DFT results

[r2SCAN with half a core hole] amorphous InGaZnO4, O atom (neighbours Ga at 1.82 Å (which has 4 O), Zn at 1.97 Å (3 O), In at 2.09 Å (5 O); 2.41 Å from the defect) at an O vacancy (charge 0; the missing O was bonded to 1 In, 1 Ga and 1 Zn; nearest metals Zn at 1.7 Å, Ga at 1.7 Å, In at 2.5 Å, Ga at 2.6 Å and In at 2.9 Å) (remark: such values missed their lab check; a learned potential made the glass; includes a lasting rearrangement of the glass): shift of the onset of the O K-edge absorption (relative to the same atom without the defect) = -0.36 eV, shift of the centroid of the O K-edge absorption (relative to the same atom without the defect) = 0.14 eV